DFT results

crystal, case, theory, remark, "log10 of the reaction probability per collision from the gas (300 °C, if the layer doesn't block it)"
reaction Ru(CH2CHCHCH2)(PhEt)* → Ru(CH2CHCHCH2)* + PhEt* on Ru(10-15) precovered with 5.9 CO per nm², "1.69 nm² cell, PhEt: ethylbenzene", harmonic transition-state theory on rev-vdW-DF2, "this method missed its lab check on clean surfaces' barriers; any barrier to entering the layer is left out; the saddle is mainly another motion than the bond's breaking; may be too fast, as any rise to the separated fragments isn't counted", 0.0
the reaction CH3CH2I* → CH3CHI* + H* on Mo(110) precovered with 10.7 O per nm², 1.12 nm² cell, harmonic transition-state theory on r2SCAN+rVV10//rev-vdW-DF2, "the same calculation in rev-vdW-DF2 missed its lab check on clean surfaces' barriers; the layer has a lower arrangement that the search missed; the layer rearranges into a higher form than its reference, and a lower one may exist; any barrier to entering the layer is left out; further bonds break past the saddle", -2.2
elementary step H2* → 2H* on Ir(111) in the presence of 7.8 NH* per nm², cell cross-section 1.03 nm^2, harmonic transition-state theory on r2SCAN+rVV10//rev-vdW-DF2, "the same calculation in rev-vdW-DF2 missed its lab check on clean surfaces' barriers; the layer has a lower arrangement that the search missed; the barrier may be too high, as the path starts above the reactants' lowest state; counts from the reactant's rearranged layer; the top may be too high, as its layer is in a higher form than the reactant's; the saddle is mainly another motion than the bond's breaking", -4.9
adsorbed CH3CH2I → adsorbed CH3CHI + adsorbed H on Rh(111) bearing 2.5 Me-amd ligands per nm², "1.57 nm² cell, Me-amd: N,N'-dimethylacetamidinate", harmonic transition-state theory on RPBE//rev-vdW-DF2, "the barrier may be too high, as the path starts above the reactants' lowest state; any barrier to entering the layer is left out", -24.2